Calculated properties

Q: What does PET-OMat-S (machine-learned potential) give for GaCoMo4Se8 (#216)?
A: The arithmetic mean of the Voigt and Reuss shear moduli is 38.58 GPa, the Young's modulus E in the Hill approximation is 102.1 GPa, the c11 is 143.2 GPa, the c12 is 72.46 GPa, the c44 is 40.91 GPa and the ω_max(Γ) of the simulation cell is 368.9 1/cm.

Task: estimate the HSE06 result for a tin atom occupying an antimony lattice site (SnSb) (site 1 of 4) in Ge2Sb4Se3Te5 (#160) (x_Sn = 25%).
Answer: calculated occupied-unoccupied gap 0.000 eV

Q: What does DD-RSH-CAM give for a cadmium atom occupying a zinc lattice site (CdZn) (site 3 of 6) in zinc(II) selenide (#8) (site fraction 1/18)?
A: The calculated largest eigenvalue gap in the neighborhood of the Fermi level is 2.784 eV and the calculated occupied-unoccupied gap is 2.784 eV.
As measured, undoped ZnSe (zincblende, F-43m) has a band gap of 2.67 eV.

Q: What does PBEsol give for Ga2Ru2Sc (#127)?
A: The enthalpy of formation is -0.50 eV per atom.

Task: estimate the r2SCAN+SOC result for AuSc2Mg (#123).
Answer: density of states within about 0.4 eV of the Fermi energy 0.577 states/eV per atom

Q: What does r2SCAN give for a neutral Cu interstitial in BeHgZn2Te4 (I-4) (32-atom cell)?
A: The displacement d_max of the most displaced host atom is 0.557 Å.

Task: estimate the HSE06 result for a Sn2Nb(101) slab (#140) (film 8.6 angstroms in thickness).
Answer: calculated Eg 0.00 eV
As measured, bulk Sn2Nb (Fddd) has a band gap of 0 eV (a metal, no gap).

Task: estimate the r2SCAN result for a neutral vacancy on the aluminum sublattice (VAl) in Al2CuNi3 (#65) (36-atom host supercell, chemical potentials taken from the elemental phases).
Answer: defect formation energy 2.66 eV

Q: What does r2SCAN give for InGa4AlAs2N4 (P1)?
A: The crystal density is 5.829 g/cm3, the average nearest-neighbour interatomic distance is 2.049 Å, the a-axis length is 5.572 Å, the b-axis lattice constant is 5.952 Å, the length of lattice vector c is 6.136 Å and the mean separation ⟨d⟩ between nitrogen and its 4 closest neighbors is 2.004 Å.

Q: What does r2SCAN give for an In2Sc3Mg(10-10) slab (#164) (film 8.6 angstroms in thickness)?
A: The WF is 3.67 eV.

Task: estimate the r2SCAN result for a neutral Ag vacancy in Nb4AgSnC2 (P-6m2) (32-atom cell, from the pure elements).
Answer: defect formation energy 1.67 eV

Q: What does optPBE-vdW give for an antimony atom occupying a hafnium lattice site (SbHf) in dihafnium sulfide (#194) (site fraction 1/16) (remark: doubtful: it includes the strain energy of another functional's geometry)?
A: The ΔE_sub is 1.54 eV.

Task: estimate the r2SCAN result for Hf2ZrTiN4 (R-3m).
Answer: density of states within about 0.4 eV of the Fermi energy 0.330 states/eV per atom

Task: estimate the r2SCAN result for a SnNiPdTi(110) slab (#216) (film 6.6 angstroms in thickness).
Answer: average nearest-neighbour interatomic distance 2.617 Å, vertical distance between the film's topmost and bottommost nuclei 4.813 Å and minimum nearest-neighbour distance 2.527 Å

Q: What does HSE06 give for GaPt4Si (#123)?
A: The density of states within about 0.4 eV of the Fermi energy is 0.137 states/eV per atom.

Q: What does r2SCAN+rVV10 give for a magnesium atom occupying a silver lattice site (MgAg) in AgCsTeS3 (#14) (site fraction 1/4)?
A: The calculated occupied-unoccupied gap is 0.000 eV.

Task: estimate the MACE-MPA-0 (machine-learned potential) result for a neutral indium antisite on the palladium site (InPd) (site 3 of 5) in InPd12Sb3 (#123) (32-atom host supercell, chemical potentials taken from the elemental phases).
Answer: defect formation energy 0.75 eV

Task: estimate the r2SCAN result for an Al2Mo(001) slab (#63) (film 11.0 angstroms in thickness).
Answer: density of states within about 0.2 eV of the Fermi energy 0.557 states/eV per atom

Task: estimate the r2SCAN+SOC result for a RuLa5Te4(001) slab (#87) (film 12.8 angstroms in thickness).
Answer: WF 3.20 eV

Task: estimate the r2SCAN result for W4NbTa2 (#8).
Answer: a-axis length 4.566 Å, b-axis lattice constant 3.203 Å and length of lattice vector c 16.12 Å

Task: estimate the HSE06 result for ZnCd4STe4 (#44).
Answer: calculated Eg 1.55 eV

Q: What does WC give for a neutral Sr interstitial in Sr3PbTe4 (P4/mmm) (32-atom cell, from the pure elements) (remark: doubtful: it includes the strain energy of another functional's geometry)?
A: The defect formation energy is -0.84 eV.

Q: What does HSE06 give for a tungsten atom occupying a gallium lattice site (WGa) in zincblende gallium(III) phosphide (#216) (site fraction 1/16)?
A: The calculated occupied-unoccupied gap is 0.000 eV, the total magnetic moment per cell is 1 Bohr magnetons and the highest spin magnetic moment among all atomic sites is 0.617 Bohr magnetons.

Task: estimate the r2SCAN+D4+SOC result for AgLaBaS3 (#11) (remark: doubtful: it includes the strain energy of another functional's geometry).
Answer: enthalpy of formation -1.98 eV per atom

Q: What does r2SCAN give for a tantalum atom occupying a hafnium lattice site (TaHf) in Hf4SiP (#124) (site fraction 1/16)?
A: The ΔE_sub is 0.56 eV.

Q: What does HISS give for a TcCs2Br4I2(100) slab (#139) (film 15.5 angstroms in thickness)?
A: The WF is 6.19 eV.

Task: estimate the r2SCAN result for Ge2Mg2Se3Te (#8).
Answer: enthalpy of formation -0.69 eV per atom

Task: estimate the HISS result for an In2PdZr(110) slab (#123) (film 9.1 angstroms in thickness).
Answer: density of states within about 0.2 eV of the Fermi energy 0.460 states/eV per atom

Task: estimate the HSE06 result for Al2Co2Ti (#139).
Answer: density of states within about 0.4 eV of the Fermi energy 0.470 states/eV per atom, spin polarization P close to the Fermi level -15.39 % and highest spin magnetic moment among all atomic sites 1.815 Bohr magnetons

Task: estimate the r2SCAN result for a neutral Ru-on-Al antisite in TiRu3Al2 (P4/mmm) (24-atom cell).
Answer: density of states within about 0.4 eV of the Fermi energy 0.575 states/eV per atom

Task: estimate the r2SCAN result for a neutral vacancy on the niobium sublattice (VNb) in FeNbB4 (#191) (calculated in a cell of 24 atoms).
Answer: density of states within about 0.4 eV of the Fermi energy 0.480 states/eV per atom

Q: What does TM give for a lead atom occupying a niobium lattice site (PbNb) in wolframite-type scandium niobate (#13) (site fraction 1/4)?
A: The total magnetic moment per cell is 1 Bohr magnetons and the highest spin magnetic moment among all atomic sites is 0.123 Bohr magnetons.